Computed values

Formula & Space group & Case & Theory & Remark & Result \\
\hline
anatase TiO$_2$ (112) (bulk I41/amd, free-standing slab, 6 cation layers) & - & substitutional NH on O sites, 1 per side per 29 Å² cell & r²SCAN+rVV10 & not checked against measurements & effective coordination number in cation layer 1 (counted from the surface, mean of both faces) 4.2; effective coordination number in cation layer 2 (counted from the surface, mean of both faces) 5.9; effective coordination number in cation layer 3 (counted from the surface, mean of both faces) 6.0 \\
α-quartz SiO$_2$ & - & platinum replacing silicon ($\mathrm{Pt_{Si}}$), spin magnetic moments of 2 and 1 μB in charge states 0 and -1, respectively & HISS & such values missed their lab check & relaxation energy (charge 0, from the geometry of charge -1) 1.06 eV; Huang Rhys factor (charge 0, from the geometry of charge -1) 39; effective phonon energy (charge 0, along the 0/-1 configuration coordinate) 20 meV; relaxation energy (charge -1, from the geometry of charge 0) 1.10 eV; Huang Rhys factor (charge -1, from the geometry of charge 0) 35; effective phonon energy (charge -1, along the 0/-1 configuration coordinate) 23 meV \\
NaCl-type MgO with 1 Be substituted for Mg per 16 formula units & - & monoclinic Cm structure, constrained to the NbN lattice in the (001) film plane & GGA-PBEsol & not checked against measurements & lowest zone-center optical phonon (32-atom cell, no LO-TO splitting) 154 cm-1; highest zone-center optical phonon (32-atom cell, no LO-TO splitting) 713 cm-1 \\
surface reaction CH$_3$CHO_ads → CH$_2$CHO_ads + H_ads on single-crystal Cu(111) & - & - & rev-vdW-DF2 & not checked against measurements & reaction energy (each species adsorbed separately) 0.17 eV \\
single In atom on freestanding 1H-MoS$_2$ monolayer with an S divacancy formed by removing the top and bottom S atoms of one column & - & at the highest point of the minimum-energy path through the sheet & r²SCAN+rVV10 & - & distance from the sheet's mid-plane 0.00 Å; Bader charge of In 0.23 e; Hirshfeld moment of In 0.09 μB; net spin moment 1 μB; shortest In-Mo distance 2.54 Å; deformation energy of the sheet 5.11 eV \\
PtCl3(OH)²⁻ (aq) & - & singlet, square-planar structure & B3LYP-D4/C-PCM with 12 explicit outer waters & - & mean bond length from Pt to Cl 2.355 Å; mean bond length from Pt to hydroxide 2.041 Å; number of hydrogen bonds donated to the outer waters 0.00; number of hydrogen bonds accepted from the outer waters 6 \\
La-doped m-HfO$_2$ (P21/c), 12.5 cat% La, with 3.12% compensating O vacancies & - & film constrained in plane to the (001) net of the polar phase, biaxially strained by -2%, own lowest-energy orientation, alloy modeled by one Hf$_{28}$La$_4$O$_{62}$ SQS & DFT-LDA & not checked against measurements & mean static permittivity (at fixed strain) 18.6; static permittivity normal to the film (at fixed strain, with its long axis along the film's normal and its twofold axis in the film's plane) 16.5; mean optical permittivity 4.96; lowest principal static permittivity (at fixed strain) 16.5; middle principal static permittivity (at fixed strain) 18.5; highest principal static permittivity (at fixed strain) 20.8 \\
second transition state in the aqueous cleavage of the Si-C bond of Si(OH)3-CH2SiH3 (a cluster model of SiC or SiCO) by H3PO4 & - & 3 further explicit waters, etchant at 1 mol/L, dissociative path; at this point: Si-C breaks and H transfer & B3LYP-D4/C-PCM & - & Si-C distance (bond to the leaving group) 2.887 Å; magnitude of the imaginary frequency 637 cm-1 \\
wurtzite AlN with 16.7% Ca and 16.7% Si on the cation sublattice & - & (0001) film, equibiaxial strain 0%, one SQS realization, cell contents Al$_{32}$Ca$_8$Si$_8$N$_{48}$ & r²SCAN & not checked against measurements & lattice constant a 3.185 Å; lattice constant c 5.086 Å \\
Si–H bond-breaking reaction of the model silicon cluster SiH$_2$(SiH$_3$)-H with OH⁻ in water & - & 1 M etchant, 3 more waters treated explicitly, associative channel & ωB97M-V/SMD//B3LYP-D4 & this method missed its lab check & Gibbs energy of the reactant complex relative to the separated reactants (25 °C) 28.8 kJ/mol; Gibbs energy of the first transition state relative to the separated reactants (Si-O forms, 25 °C) 49.5 kJ/mol; Gibbs energy of the first intermediate relative to the separated reactants (adduct, 25 °C) 37.5 kJ/mol; Gibbs energy of the second transition state relative to the separated reactants (Si-H breaks, 25 °C) 64.9 kJ/mol; Gibbs energy of the second intermediate relative to the separated reactants (with the bond broken and a new group on the center, 25 °C) 52.3 kJ/mol; Gibbs energy of the product complex relative to the separated reactants (25 °C) -59.8 kJ/mol \\
Ca-doped m-Hf$_{0.25}$Zr$_{0.75}$O$_2$ (P21/c), 3.12 cat% Ca, with 1.56% compensating O vacancies & - & fully relaxed Zr$_{24}$Hf$_7$CaO$_{63}$ supercell, one special quasi-random structure & r²SCAN+rVV10 & - & monoclinic angle 99.3 degrees; volume per cation site 35.06 Å³ \\
polar orthorhombic (Pca21) Hf0.5Zr0.5O2 with Lu on 6.25% of the cation sites and compensating vacancies on 1.56% of the O sites & - & (111) film at -2% biaxial strain, one quasi-random Hf15Zr15Lu2O63 cell & r²SCAN+rVV10 & - & volume per cation site 33.01 Å³; mean polar displacement of the anions from their fluorite sites 0.281 Å; mean in-plane stress (positive if tensile) -8.1 GPa \\
S-doped InP (F-43m, 6.25% of P sites substituted, 1.2×10²¹ cm⁻³) & - & without spin-orbit coupling, r2SCAN+rVV10 cell size and shape kept as before doping, periodically spaced neutral dopants & LAK on r²SCAN geometries & not checked against measurements & Fermi level above the conduction band edge (undoped host with as many electrons in rigid bands) 0.910 eV; density of states at the Fermi level (undoped host with as many electrons in rigid bands) 8.1e+21 per eV per cm³ \\
Si(100)-(2×1) with the dangling bond of every dimer atom saturated by one Cl & - & N atom (in C8H24N4Zr; bonded to 2 C and Zr, and to Si of the surface) of reacted Zr(NMe2)4 (split into C6H18ClN3Zr (with Cl from the slab, with no bond to the surface) and C2H6N (on Si)), surface coverage 0.85 nm⁻² & r²SCAN on r²SCAN+rVV10 geometries & other products may be lower & Bader charge of N (ground state) -1.49 e; Bader charge of N (with the core hole, counting its charge) -1.31 e; adsorbate's gain of Bader electrons with the core hole (which overstates the charge transfer) 0.24 \\
reaction Ru(EtCp)2* → Ru(cyclo[C(CHCH3)CHCHCHCH])(EtCp)* + H* on Ru(0001) precovered with 7.5 O per nm² & - & slab cell with a surface area of 1.59 nm² & rev-vdW-DF2 & this method missed its lab check on clean surfaces' barriers; the barrier may be too high, as the path starts above the reactants' lowest state & activation barrier from the adsorbed reactant 0.89 eV; energy of the transition state less that on the clean surface, both relative to the gas 0.63 eV \\
4H-SiC & P6$_3$mc & boron-oxygen pair ($\mathrm{B_{Si}}$–$\mathrm{O_{C}}$), 4H polytype, charge 0, spin 1/2, on the hexagonal site of C and the quasi-cubic site of Si, about Cs symmetry, nucleus: C with 4 Si at 1.88 to 1.92 Å, 4.41 Å from the atom with the most spin & HSE & - & isotropic ¹³C hyperfine coupling a 29.0 MHz; axial ¹³C hyperfine coupling b (A∥ = a + 2b) 1.21 MHz; net spin on the atom (in its Voronoi cell) 0.016 electrons; net s spin on the atom (in its PAW sphere) 0.004 electrons; net p spin on the atom (in its PAW sphere) 0.007 electrons \\
tBuNH2 adsorbed on hydroxylated monoclinic ZrO2(-111), with 4.5 bridging OH per nm² & - & non-dissociative adsorption, θ = 0.75 nm⁻² & rev-vdW-DF2//r²SCAN+rVV10 & not checked against measurements & adsorption energy (negative if bound) -1.27 eV \\
Ru vacancy on Ru/Si-terminated Pnma Ru2Si(010) & - & surface reconstruction not considered & RPBE + transition-state theory with r²SCAN vibrations & the same calculation in r2SCAN missed its lab check on pure metals' adatoms; a lower path may exist; this ideal face wouldn't be stable in equilibrium & log10 of the defect's own diffusion coefficient in cm²/s at 300 °C (along [100]) -14.1; log10 of the surface mass-transport diffusivity δD in cm³/s at 100 °C (along [100], stoichiometric crystal) -38.3; log10 of the surface mass-transport diffusivity δD in cm³/s at 300 °C (along [100], stoichiometric crystal) -28.3; log10 of the surface mass-transport diffusivity δD in cm³/s at 400 °C (along [100], stoichiometric crystal) -25.6 \\
elementary step Ti(C$_6$H$_6$)$_2$* → Ti(C$_6$H$_6$)* + C$_6$H$_6$* on Al-terminated γ-phase TiAl(110) & - & - & harmonic transition-state theory on RPBE//rev-vdW-DF2 & may include the slab's own magnetism; the saddle is mainly another motion than the bond's breaking; the reactant is unbound in this method, so this means little & log10 of the forward rate constant in s⁻¹ (200 °C) -1.0; log10 of the forward rate constant in s⁻¹ (300 °C) 1.3; log10 of the forward rate constant in s⁻¹ (400 °C) 3.0 \\
amorphous In-Ga-Zn oxide (In:Ga:Zn = 2:1:2) & - & O vacancy (charge +1; the missing O was bonded to 2 In and 1 Zn; nearest metals In at 2.0 Å, In at 2.1 Å, Zn at 2.3 Å, Zn at 2.9 Å and Ga at 3.6 Å) & HSE & not checked against measurements; a learned potential made the glass; it may ionize in a larger cell & energy relative to the mean of the two neighbouring charge states (positive if this form is never stable) 0.06 eV \\
breaking of the Si-C bond by H2O attack on Si(CH$_3$)$_2$(OH)-CH$_3$ (a molecular model of low-k organosilicate) in aqueous media & - & 3 further explicit waters, in pure water, dissociative path & ωB97M-V/C-PCM//B3LYP-D4 & this method missed its lab check; no saddle was found, so a constrained structure stands in for it & Gibbs energy of the second transition state relative to the separated reactants (Si-O forms and 3 H transfers, 25 °C) 119.3 kJ/mol \\
Σ29 [001](520) STGB in FCC Au & - & - & r²SCAN & not checked against measurements; may depend on the cell's size & work of separation 1.69 J/m² \\
2H-phase WS$_2$ (P63/mmc) with 2.08% As-for-S substitution (dopant concentration 7.7×10²⁰ cm⁻³) & - & layered bulk crystal, periodic neutral dopants, pristine r2SCAN+rVV10 cell, no SOC & TASK on r²SCAN+rVV10 geometries & not checked against measurements & shift of the valence band edge on doping (aligned at the host's cores) 0.090 eV; spectral weight kept by the valence band edge 97 %; share of the valence band edge on As 2.1 %; shift of the conduction band edge on doping (aligned at the host's cores) 0.016 eV; spectral weight kept by the conduction band edge 96 %; share of the conduction band edge on As 0.1 % \\
the reaction NH2* → NH* + H* on Hf/N-terminated HfN(100) & - & - & harmonic transition-state theory on r²SCAN+rVV10//rev-vdW-DF2 & the same calculation in rev-vdW-DF2 missed its lab check on barriers; the program warned about an electronic state & log10 of the forward rate constant in s⁻¹ (200 °C) -4.7; log10 of the forward rate constant in s⁻¹ (300 °C) -1.5; log10 of the forward rate constant in s⁻¹ (400 °C) 0.8; log10 of the backward rate constant in s⁻¹ (300 °C, per site at unit coverages) 0.0 \\
dissociation of Al(N(CH$_3$)$_2$)2(acac)* into Al(N(CH$_3$)$_2$)(acac)* and N(CH$_3$)$_2$* on Al/Sc-terminated Al$_3$Sc(111) & - & acac: acetylacetonate & r²SCAN+rVV10//rev-vdW-DF2 & the same calculation in rev-vdW-DF2 missed its lab check & activation barrier from the adsorbed reactant 0.95 eV; energy of the transition state relative to the gas-phase reactant -1.22 eV \\
the gas-phase dissociative electron attachment e⁻ + TiH3(SH) → TiH2(SH) + H⁻ & - & - & PBE0-D3(BJ)//ωB97X-D3(BJ) & not checked against measurements & thermochemical threshold energy at 0 K 1.60 eV \\
an isolated pair of neutral S and Ag atoms & - & lowest electronic state found, classical scattering by the repulsive part of the potential, by centre-of-mass energy & scalar-relativistic PBE0 & not checked against measurements & momentum-transfer cross section (at 100 eV) 3.75 Å²; momentum-transfer cross section (at 300 eV) 2.35 Å²; momentum-transfer cross section (at 1000 eV) 1.25 Å²; momentum-transfer cross section (at 3000 eV) 0.605 Å² \\
Pca2_1 Hf$_{0.5}$Zr$_{0.5}$O$_2$ (001) slab in vacuum (12 cation layers) & - & polar c axis, alternating Hf/Zr planes, 1 × (F⁻ added to the positive face, O → F on the negative face) per 26 Å² surface cell & r²SCAN+rVV10 & not checked against measurements & change from the bulk in the spacing between cation layers 7 and 8 (counted from the polarization's positive face) -0.1 %; change from the bulk in the spacing between cation layers 8 and 9 (counted from the polarization's positive face) -0.1 %; change from the bulk in the spacing between cation layers 9 and 10 (counted from the polarization's positive face) -0.2 %; change from the bulk in the spacing between cation layers 10 and 11 (counted from the polarization's positive face) 0.6 %; change from the bulk in the spacing between cation layers 11 and 12 (counted from the polarization's positive face) -0.9 % \\
Co impurity at the bcc W Σ9 (114)[1$\bar{1}$0] symmetric tilt GB & - & substitutional at W site, 4.69 solute atoms/nm² & r²SCAN + Landauer transport & this method missed its lab check on pure metals' clean boundaries; what a magnetic solute adds depends strongly on the functional; the functionals differ on the solute's moment; may not be converged & specific resistance added to the clean boundary's 0.23 fΩ m²; specific resistance 1.56 fΩ m²; mean electron reflection probability 57.5 %; Landauer conductance per area 0.3694 ×10¹⁵ S/m² \\
the aqueous equilibrium [Cu(H2O)6]²⁺ + CH4N2S ⇌ [Cu(CH4N2S)(H2O)5]²⁺ + H2O & - & ligand, in any protonation state: thiourea & PBE0-D3(BJ)/SMD//B3LYP-D4 with no outer waters & the same calculation in ωB97M-V/SMD missed its lab check; the method's mean absolute error on like measurements is 8.8 log units; a structure keeps a stray imaginary mode & log10 of the binding constant at 25 °C 4.3 \\
isolated neutral Kr–Sn atom pair & - & state: lowest found, energy reference: free atoms & scalar-relativistic r²SCAN & not checked against measurements & interaction energy (0.3 Å apart) 10665.3 eV; interaction energy (0.35 Å apart) 7271.7 eV; interaction energy (0.4 Å apart) 5117.0 eV; interaction energy (0.45 Å apart) 3607.2 eV; interaction energy (0.5 Å apart) 2623.2 eV; interaction energy (0.6 Å apart) 1501.0 eV \\
bare Rh(111) surface & - & ordered monolayer of the phosphonic acid C12H27O3P (R-PO(OH)2 → RPO3H* + ½ H2, R = dodecyl) & r²SCAN+rVV10 on rev-vdW-DF2 geometries & this kind of calculation missed its lab check & packing density with the lowest energy per molecule (out of 3.22, 4.02 and 4.6) 4.02 molecules/nm² \\